Calculated properties

When the Be4P6N12Te (100) surface [I-43m, cubic] is calculated with DFT (r2SCAN), the work function is 5.8 eV.
We ran r2SCAN+rVV10 on the CuNiH (101) surface [P4/mmm, tetragonal] (without spin polarization) and found that its work function is 5.1 eV.
When the TlPdBa (211) surface [C2/m, monoclinic] is calculated with DFT (r2SCAN), the work function is 2.9 eV.
We ran DFT (r2SCAN) on the Co4W2K3As6 (001) surface [I-4m2, tetragonal] and found that its work function is 1.2 eV.
We ran r2SCAN+rVV10 on the (010) surface of Ta2SiB2 [Cmmm] and found that its work function is 4.7 eV.
When the Cu4Rb3Se4 (001) surface [C2/m, monoclinic] is calculated with DFT (PBE), the work function is 2.2 eV.
We ran r2SCAN+rVV10 on the (20-3) surface of KTh2C2Te2 [C2/m] and found that its work function is 2.9 eV.
When the NiWP (210) surface [Pnma, orthorhombic] (without spin polarization) is calculated with DFT (r2SCAN), the work function is 4.8 eV.
When the (110) surface of LaNi [Pm-3m] (no spin) is calculated with DFT (r2SCAN), the work function is 2.5 eV.
When the PdReHf2 (331) surface [Fm-3m, cubic] is calculated with r2SCAN+rVV10, the work function is 4.1 eV.
We ran DFT (r2SCAN) on the L12 Ir3Nb (111) surface and found that its work function is 5.3 eV.
When the (0001) surface of Hf2Tl3C [P-3m1] (another cut) is calculated with r2SCAN+rVV10, the work function is 3.9 eV.
When the PtMg2 (101) surface [Pnma, orthorhombic] is calculated with DFT (r2SCAN), the work function is 3.7 eV.
We ran r2SCAN+rVV10 on the CuRaP (10-12) surface [P6_3/mmc, hexagonal] and found that its work function is 2.6 eV.
When the InTi2N MAX phase (10-12) surface is calculated with r2SCAN+rVV10, the work function is 3.6 eV.
When the PdTcHf2 (111) surface [Fm-3m, cubic] is calculated with r2SCAN+rVV10, the work function is 3.8 eV.
When the Rh2AcSi2 (103) surface [I4/mmm, tetragonal] is calculated with DFT (r2SCAN), the work function is 3.4 eV.
When the (10-10) surface of MoB2P4 [P63/mmc] is calculated with DFT (r2SCAN), the work function is 4.7 eV.
We ran DFT (PBE) on the Be2PtPd (111) surface [Fm-3m, cubic] and found that its work function is 4.7 eV.
We ran DFT (PBE) on the PdCdTe (100) surface [F-43m, cubic] and found that its work function is 4.6 eV.
We ran DFT (r2SCAN) on the InPtPd (11-2) surface [C2/m, monoclinic] and found that its work function is 4.7 eV.
We ran DFT (r2SCAN) on the Al12Mo (310) surface [Im-3, cubic] and found that its work function is 4.2 eV.
We ran r2SCAN+rVV10 on the (0001) surface of Yb2Th3 [P-3m1] and found that its work function is 3.1 eV.
We ran r2SCAN+rVV10 on the CuRhAs4 (110) surface [P2/m, monoclinic] and found that its work function is 5.0 eV.